Simulation summary

compound; symmetry; system; theory; remark; apparent carrier density from the size of the mean Hall coefficient at 295 K [×10²² cm⁻³]; Hall mobility at 295 K per nm of mean free path [cm²/(V s)]
orthorhombic V₃CAs; No. 63; r²SCAN meta-GGA geometry, axes labelled b, c, a from longest to shortest; r²SCAN with spin–orbit coupling + Boltzmann transport with a constant mean free path; the same calculation in r2SCAN missed its lab check; 4.38; 1.13
WPt2; Immm; r2SCAN structure, axes a < b < c; r²SCAN + Boltzmann transport with a constant mean free path; "this method missed its lab check; so anisotropic that a polycrystal's value can lie far from the mean"; 4.60; 1.53
MoCo2B4; Immm; r2SCAN structure, axes a < b < c; r²SCAN with spin–orbit coupling + Boltzmann transport with a constant mean free path; the same calculation in r2SCAN missed its lab check; 4.59; 0.926
tetragonal LaOs₄B₄ (lanthanum osmium boride); No. 86; after r2SCAN structural relaxation; r²SCAN + Boltzmann transport with a constant mean free path; this method missed its lab check; 1.80; 1.70